With SevenNet-0 (machine-learned potential), we obtain for cubic Nb2WMo (space group No. 225) a cell volume per atom of 17.0 A^3/atom.